Simulation summary

[r²SCAN] glassy InGaZnO4, Ga atom (bonded to 6 O; 3.79 Å from the defect) at interstitial H (charge +1; as a hydroxyl; nearest metals Ga at 2.4 Å, Zn at 2.4 Å, Zn at 2.5 Å, Zn at 2.8 Å and Ga at 2.9 Å) (remark: not checked against measurements; a learned potential made the glass; without the cell's charged background, about 0.2 eV higher per unit of positive charge; with the core hole its sign may differ): Ga 1s binding energy shift in the initial-state approximation, relative to the Ga mean in the pristine film = 0.05 eV, initial-state Ga 1s core-level binding energy shift relative to the same atom in the defect-free structure = -0.10 eV